Simulation summary

Ti5Si3 on CdTe(001) by r²SCAN with HSE06 band edges (remark: this method failed a lab check: a barrier's change between two contacts on one III–V crystal; this method failed a lab check: a barrier's change between two nitrides or other such compounds on Si or Ge) -> n-type Schottky barrier height 0.168 eV, p-type Schottky barrier height 1.08 eV
P4/nmm TaMoN(001) on P42/nmc ZrO2(001) by r²SCAN+rVV10 with HSE06 band edges (remark: this method failed a lab check: a barrier's change between two metals on one substrate) -> n-type Schottky barrier height 0.669 eV, p-type Schottky barrier height 5.02 eV
tetragonal WSi2 (101) on a tetragonal La2O2Te (101) substrate by r²SCAN+rVV10 with HSE06 band edges (remark: this method failed a lab check: a barrier's change between two metals on one substrate) -> n-type Schottky barrier height 2.69 eV, p-type Schottky barrier height -0.0718 eV
tetragonal YSi2 (103) on an orthorhombic BaGeO3 (001) substrate by r²SCAN+rVV10 with HSE06 band edges (remark: this method failed a lab check: a barrier's change between two metals on one substrate) -> n-type Schottky barrier height 0.890 eV, p-type Schottky barrier height 4.61 eV
Mg/AlGaSb2 (001) by r²SCAN with HSE06 band edges (remark: this method failed a lab check: a barrier's change between two contacts on one III–V crystal; this method failed a lab check: a barrier's change between two nitrides or other such compounds on Si or Ge) -> n-type Schottky barrier height 0.299 eV, p-type Schottky barrier height 0.549 eV
TiSi2 (010) [Fddd] on a tetragonal Nd2O2Te (102) substrate by r²SCAN+rVV10 with HSE06 band edges (remark: this method failed a lab check: a barrier's change between two metals on one substrate; 4f levels left out) -> n-type Schottky barrier height 0.754 eV, p-type Schottky barrier height 1.42 eV
Fd-3m HfMo2(111) on Pn-3m SiC2N4(111) by r²SCAN+rVV10 with HSE06 band edges (remark: this method failed a lab check: a barrier's change between two metals on one substrate) -> n-type Schottky barrier height 2.54 eV, p-type Schottky barrier height 3.03 eV
cubic ScSe (100) on an orthorhombic NaMgF3 (010) substrate by r²SCAN+rVV10 with HSE06 band edges (remark: this method failed a lab check: a barrier's change between two metals on one substrate) -> n-type Schottky barrier height 0.905 eV, p-type Schottky barrier height 8.70 eV
Fm-3m NiSi2(110) on Cm InGa3N4(010) [wurtzite (11-20)] by r²SCAN+rVV10 with HSE06 band edges (remark: this method failed a lab check: a barrier's change between two metals on one substrate) -> n-type Schottky barrier height -0.0867 eV, p-type Schottky barrier height 2.27 eV
interface between Sb (0001) and rock salt-type SrO (110) by r²SCAN+rVV10 with HSE06 band edges -> n-type Schottky barrier height 1.81 eV
tetragonal IrO2 (100) on a triclinic CaGe2O5 (100) substrate by r²SCAN+rVV10 with HSE06 band edges (remark: this method failed a lab check: a barrier's change between two metals on one substrate) -> n-type Schottky barrier height 1.26 eV, p-type Schottky barrier height 3.41 eV
Re on InP(110) by r²SCAN with HSE06 band edges (remark: this method failed a lab check: a barrier's change between two contacts on one III–V crystal; this method failed a lab check: a barrier's change between two nitrides or other such compounds on Si or Ge) -> n-type Schottky barrier height 0.214 eV, p-type Schottky barrier height 1.12 eV
cubic NiSi2 (110) on a tetragonal AgAlTe2 (101) substrate by r²SCAN+rVV10 with HSE06 band edges (remark: this method failed a lab check: a barrier's change between two metals on one substrate) -> n-type Schottky barrier height 1.11 eV, p-type Schottky barrier height 0.851 eV
tetragonal Ta5Si3 (101) on a trigonal SiO2 (10-10) substrate by r²SCAN+rVV10 with HSE06 band edges (remark: this method failed a lab check: a barrier's change between two metals on one substrate) -> n-type Schottky barrier height 3.43 eV, p-type Schottky barrier height 4.44 eV
Pt on BP(001) by r²SCAN with HSE06 band edges (remark: this method failed a lab check: a barrier's change between two contacts on one III–V crystal; this method failed a lab check: a barrier's change between two nitrides or other such compounds on Si or Ge) -> n-type Schottky barrier height 1.37 eV, p-type Schottky barrier height 0.579 eV
Be/SiGe (110) by r²SCAN with HSE06 band edges -> n-type Schottky barrier height 0.527 eV, p-type Schottky barrier height 0.508 eV
monolayer WS2 on Ta(100) by r²SCAN+rVV10 with HSE06 band edges (remark: the sheet didn't stay whole; this method failed a lab check: a barrier's change between two contacts, against spectra) -> n-type Schottky barrier height 0.696 eV, p-type Schottky barrier height 1.37 eV
cubic Al (100) on an orthorhombic AlO2H (100) substrate by r²SCAN+rVV10 with HSE06 band edges (remark: this method failed a lab check: a barrier's change between two metals on one substrate) -> n-type Schottky barrier height 3.99 eV, p-type Schottky barrier height 3.86 eV
WSi2 on Ge(001) by r²SCAN with HSE06 band edges -> n-type Schottky barrier height 0.671 eV, p-type Schottky barrier height -0.0188 eV
interface between Ru (0001) and HfO2 (−111) (baddeleyite type) by r²SCAN+rVV10 with HSE06 band edges -> n-type Schottky barrier height 2.29 eV
I4/mmm La2BiO2(103) on P21/m In6S7(001) by r²SCAN+rVV10 with HSE06 band edges (remark: this method failed a lab check: a barrier's change between two metals on one substrate) -> n-type Schottky barrier height 0.00908 eV, p-type Schottky barrier height 0.696 eV
cubic ScRh3 (110) on a tetragonal CuAlS2 (101) substrate by r²SCAN+rVV10 with HSE06 band edges (remark: this method failed a lab check: a barrier's change between two metals on one substrate) -> n-type Schottky barrier height 1.73 eV, p-type Schottky barrier height 1.40 eV
Fm-3m Cu(100) on I23 Bi12GeO20(100), fit 2 by r²SCAN+rVV10 with HSE06 band edges (remark: this method failed a lab check: a barrier's change between two metals on one substrate) -> n-type Schottky barrier height 0.806 eV, p-type Schottky barrier height 2.56 eV
Er3Si5/Si (001) by r²SCAN with HSE06 band edges (remark: 4f levels left out) -> n-type Schottky barrier height 0.174 eV, p-type Schottky barrier height 0.945 eV
1L-GaTe/ZrSiS interface by r²SCAN+rVV10 with HSE06 band edges (remark: this method failed a lab check: a barrier's change between two contacts, against spectra) -> n-type Schottky barrier height 1.18 eV, p-type Schottky barrier height 0.946 eV
Pm-3m AuZn(110) on Pnma YFeO3(100) by r²SCAN+rVV10 with HSE06 band edges (remark: this method failed a lab check: a barrier's change between two metals on one substrate) -> n-type Schottky barrier height 0.914 eV, p-type Schottky barrier height 2.72 eV
interface between Ni (111) and spinel-type ZnAl2O4 (001) by r²SCAN+rVV10 with HSE06 band edges -> n-type Schottky barrier height 2.44 eV
Fm-3m Ni(111) on F-43m BP(110), fit 3 by r²SCAN+rVV10 with HSE06 band edges (remark: this method failed a lab check: a barrier's change between two metals on one substrate) -> n-type Schottky barrier height 1.30 eV, p-type Schottky barrier height 0.654 eV
I41md TaP(101) on P-4m2 CdZnTe2(100) [zincblende (110)], fit 2 by r²SCAN+rVV10 with HSE06 band edges (remark: this method failed a lab check: a barrier's change between two metals on one substrate) -> n-type Schottky barrier height 0.512 eV, p-type Schottky barrier height 1.02 eV
interface between CoAl (110) and Al2O3 (100) (β-gallia type) by r²SCAN+rVV10 with HSE06 band edges -> n-type Schottky barrier height 2.79 eV
tetragonal FePt (001) on a tetragonal BaWO4 (001) substrate by r²SCAN+rVV10 with HSE06 band edges (remark: this method failed a lab check: a barrier's change between two metals on one substrate) -> n-type Schottky barrier height 1.02 eV, p-type Schottky barrier height 5.19 eV
cubic CoSi2 (110) on an orthorhombic Ca2GeO4 (010) substrate by r²SCAN+rVV10 with HSE06 band edges (remark: this method failed a lab check: a barrier's change between two metals on one substrate) -> n-type Schottky barrier height 1.32 eV, p-type Schottky barrier height 4.13 eV